When MoNi9Ga2 (space group P4/mmm) is calculated with r2SCAN+SOC, the near-Fermi-level density of states (DOS, window half-width ≈ 0.4 eV) is 0.682 states/eV per atom. When a neutral Te-site vacancy in LiNaK2Te2 (space group #115) (24-atom cell) is calculated with GW (G0W0 from PBE), the calculated largest gap near E_F is 1.425 eV and the calculated HOMO-LUMO energy gap ΔE_HL is 1.377 eV. When a neutral Mo-on-Ti antisite defect (site 1 of 2) in Mo3NbTi4C4 (space group #160) (24-atom cell, from the pure elements) is calculated with hybrid DFT (HSE06) (remark: doubtful: it includes the strain energy of another functional's geometry), the E_form is 1.23 eV. When AlRh4Y2Ge3 (space group #115) is calculated with PET-OMAD-S (machine-learned potential), the G_Hill is 31.28 GPa, the isotropic Young's modulus in the Voigt–Reuss–Hill (VRH) scheme is 87.39 GPa, the C11 is 168.3 GPa, the C12 is 115.3 GPa, the C13 is 134.5 GPa and the C33 is 176.3 GPa. When the (100) surface of Pd7InSb2As2 (space group C2/m) (8.1 Å film) is calculated with DFT (r2SCAN), the calculated bandgap is 0.00 eV. When Cu2MgSiSe4 (space group #121) is calculated with PET-OMat-S (machine-learned potential), the incompressibility is 61 GPa. When a Zr dopant on an Ir site in A15 IrNb3 (1 in 8) is calculated with hybrid DFT (HSE06) (remark: doubtful), the substitution energy E_sub is 3.32 eV. We ran DFT (PBEsol) on Al4Sc4SO11 (space group #1) (middle pair) and found that its calculated largest gap near E_F is 3.560 eV and its calculated HOMO-LUMO energy gap ΔE_HL is 3.560 eV. When the (100) surface of AuSn (space group Pnma) (4.3 Å film) is calculated with HISS, the E_vac − E_F is 4.49 eV. When In3MgCa3Sr (space group #160) is calculated with DFT (r2SCAN), the atomic volume is 30.0 Å^3/atom. We ran DFT (r2SCAN) on the (110) face of La3NTeSe (space group #11) (11.4 Å film) and found that its near-Fermi-level density of states (DOS, window half-width ≈ 0.2 eV) is 0.541 states/eV per atom. We ran hybrid DFT (HSE06) on the (100) face of BaRbBr3 (space group #59) (4.9 Å film) and found that its E_vac − E_CBM is 2.08 eV.